{"compound": "a-HfO2 slab with 6.7 surface OH per nm²", "system": "reaction HfCl4 → HfCl3* + Cl* at a full inhibitor layer of butyltrihydroxysilane (bound by Si(nBu)(OH)3 + OH* → SiC4H11O3* + H2O; 4.2 per nm²), less one molecule per cell,, supercell area of 1.19 nm²", "method": "HSE06-D3(BJ)//r²SCAN+rVV10", "remark": "not checked against measurements; one patch of a glass that a learned potential made; other bonds change too; the inhibitors move aside, over an unknown barrier; the reference layer relaxed to a lower form", "ΔE_rxn (separated reactants → adsorbed products) [eV]": -1.67}
{"compound": "Cl-covered α-cristobalite SiO2(101) (Cl coverage 4.9 nm⁻²)", "system": "reaction MoCl5 → MoCl4* + Cl* (opening one of the surface's Si-O bonds), supercell area of 1.63 nm²", "method": "optB88-vdW//r²SCAN+rVV10", "remark": "not checked against measurements", "ΔE_rxn (separated reactants → adsorbed products) [eV]": 1.35}
{"compound": "clean (110) facet of W", "system": "reaction SiH3(NSi2H6) → SiH3* + NSi2H6* at a full inhibitor layer of aniline (bound by aniline → C6H6N* + ½ H2; 2.7 per nm²), supercell area of 1.48 nm²", "method": "optB88-vdW//r²SCAN+rVV10", "remark": "not checked against measurements; other bonds change too", "ΔE_rxn (separated reactants → adsorbed products) [eV]": -0.79}
{"compound": "bare Cu(111)", "system": "reaction [C4H9S]* + TiI4 → I* + [C4H9S]TiI3 at a full inhibitor layer of butanethiol (bound by BuSH → C4H9S* + ½ H2; 6.1 per nm²), 1.48 nm² cell", "method": "rev-vdW-DF2//r²SCAN+rVV10", "remark": "not checked against measurements", "ΔE_rxn (separated reactants → adsorbed products) [eV]": -0.34}
{"compound": "β-Si3N4(0001) with 6.0 OH and 6.0 NH per nm²", "system": "reaction O-H* + Si(nPr)(OMe)3 → O-Si(nPr)(OMe)2* + MeOH (Si(nPr)(OMe)3 = trimethoxy(propyl)silane), 1.50 nm² cell", "method": "HSE06-D3(BJ)//r²SCAN+rVV10", "remark": "not checked against measurements; the slab has a lower form", "ΔE_rxn (separated reactants → adsorbed products) [eV]": -0.90, "reaction energy from the separated reactants to the separated products [eV]": -0.83, "energy cost of desorbing the volatile by-product [eV]": 0.06}
{"compound": "bare TiN(100)", "system": "reaction C2H5S2* → C2H4 + HS* + S* at a full inhibitor layer of 1,2-ethanedithiol (bound by ethanedithiol → C2H5S2* + ½ H2; 3.4 per nm²), 1.78 nm² cell", "method": "rev-vdW-DF2//r²SCAN+rVV10", "remark": "r2SCAN+rVV10 missed its lab check on layers' densities and losses; other bonds change too; the products may lie far above their lowest places; the reference surface relaxed to a lower form", "reaction energy to the adsorbed products [eV]": 0.51}
{"compound": "Ru(0001) + (2×2)-O_hcp at θ = 1/4", "system": "reaction C3H9Si* → CH3* + C2H6Si* at a full inhibitor layer of (dimethylamino)trimethylsilane (bound by SiMe3(NMe2) → SiC3H9* + C2H6N*; 1.1 per nm²), supercell area of 1.76 nm²", "method": "optB88-vdW//r²SCAN+rVV10", "remark": "r2SCAN+rVV10 missed its lab check on layers' densities and losses; the products may lie far above their lowest places", "reaction energy to the adsorbed products [eV]": 1.05}
{"compound": "Co native oxide surface model: wurtzite CoO(0001), 5.7 OH/nm², all bridging", "system": "reaction O-H* + Hf(NMe2)4 → O-Hf(NMe2)3* + HNMe2 (Hf(NMe2)4 = tetrakis(dimethylamido)hafnium) at a full inhibitor layer of butylphosphonic acid (bound by BuPO3H2 → PC4H10O3* + H*; 2.8 per nm²), less one molecule per cell,, supercell area of 1.40 nm²", "method": "r²SCAN+rVV10", "remark": "not checked against measurements; a product has no bond to the surface, and might desorb", "ΔE_rxn (separated reactants → adsorbed products) [eV]": -1.72, "reaction energy from the separated reactants to the separated products [eV]": -1.11}
{"compound": "clean (0001) facet of Co", "system": "reaction HfCl4 → HfCl3* + Cl* at a full inhibitor layer of trimethoxy(propyl)silane (bound by Si(nPr)(OMe)3 → SiC6H15O3* + ½ H2; 1.4 per nm²), supercell area of 1.47 nm²", "method": "r²SCAN+rVV10", "remark": "not checked against measurements", "ΔE_rxn (separated reactants → adsorbed products) [eV]": -1.66}
{"compound": "Mo(110)-(2×1)-O (0.5 ML, threefold hollow sites)", "system": "reaction MoO2Cl2 → MoOCl2* + O* at a full inhibitor layer of butanethiol (bound by BuSH → C4H9S* + ½ H2; 5.0 per nm²), less one molecule per cell,, supercell area of 1.82 nm²", "method": "rev-vdW-DF2//r²SCAN+rVV10", "remark": "not checked against measurements; the inhibitors move aside, over an unknown barrier; the reference layer relaxed to a lower form", "ΔE_rxn (separated reactants → adsorbed products) [eV]": -1.22}
{"compound": "Mo native oxide, modeled as a-MoO3 with 4.1 OH/nm²", "system": "reaction [C4H12NSi]* + Ru(tmm)(CO)3 → [C4H12NSi]Ru(tmm)(CO)2* + CO (Ru(tmm)(CO)3 = tricarbonyl(trimethylenemethane)ruthenium) at a full inhibitor layer of bis(dimethylamino)dimethylsilane (bound by SiMe2(NMe2)2 + H* → SiC4H12N* + C2H7N; 2.0 per nm²), less one molecule per cell,, supercell area of 1.46 nm²", "method": "r²SCAN+rVV10", "remark": "not checked against measurements; one patch of a glass that a learned potential made", "ΔE_rxn (separated reactants → adsorbed products) [eV]": 0.42, "reaction energy from the separated reactants to the separated products [eV]": 0.64}
{"compound": "bare c-TaN(100) (distorted)", "system": "reaction MoOF4 → MoOF3* + F*, supercell area of 1.54 nm²", "method": "optB88-vdW//r²SCAN+rVV10", "remark": "not checked against measurements; its electronic state is in doubt; the ideal slab's distortion is peculiar to this cell", "ΔE_rxn (separated reactants → adsorbed products) [eV]": -6.28}